Computed values

r2SCAN predicts that Co substituting for Si at the coincidence interface of B20 CoSi(001) with TiN(001) (Γ = 1/0.77 nm⁻² (antisite atoms), 4:9 surface-cell registry, azimuthal rotation 0°, TiN strained -2.4% and -2.4%) (remark: not checked against measurements; an idealized interface, with no sites tried inside the TiN; the host has moments that may be an artifact; the interface was relaxed in a higher electronic state; may not be fully relaxed) has a free-surface segregation energy from a substitutional site in bulk CoSi (negative if bound) (antisite atom on the TiN fracture surface) of 3.15 eV.